Simulation summary

formula & space group & theory & remark & theoretical band gap [eV] \\
\hline
CaLuGaO4 & Pnma & HSE06 hybrid DFT & - & 5.2 \\
BaCdBe2Cl8 & R-3 & HSE06 hybrid DFT & - & 5.6 \\
rhombohedral Sr$_{2}$Pd$_{3}$Sb & No. 166 & r2SCAN meta-GGA & - & 0.0 \\
hexagonal Mg$_{3}$RuRh$_{2}$In$_{3}$ & No. 189 & r2SCAN meta-GGA & - & 0.0 \\
monoclinic KTlFeCl$_{5}$ & No. 15 & HSE06 hybrid DFT & - & 2.7 \\
rhombohedral Cs$_{2}$PaMo$_{3}$O$_{12}$ & No. 166 & HSE06 hybrid DFT & - & 0.0 \\
hexagonal Er$_{6}$Co$_{30}$P$_{19}$ & No. 174 & r2SCAN meta-GGA & 4f levels left out & 0.0 \\
cubic TiFeCoIn & No. 216 & HSE06 hybrid DFT & - & 0.0 \\
cubic Ca$_{2}$AuP & No. 225 & HSE06 hybrid DFT & - & 0.6 \\
La4AmN5 & I4 & HSE06 hybrid DFT & - & 0.6 \\
tetragonal NpPd$_{2}$Si$_{2}$ & No. 139 & r2SCAN meta-GGA & - & 0.0 \\
triclinic MgV$_{4}$O$_{10}$·4H$_{2}$O & No. 2 & HSE06 hybrid DFT & - & 3.2 \\
triclinic C$_{9}$H$_{10}$CoO$_{9}$ & No. 2 & HSE06 hybrid DFT & - & 3.7 \\
AgPdInF6 & P42nm & r2SCAN meta-GGA & - & 1.3 \\
C14H10ClN3Pt & C2/c & HSE06 hybrid DFT & - & 2.6 \\
triclinic Ba(PF$_{6}$)$_{2}$ & No. 1 & HSE06 hybrid DFT & - & 10.0 \\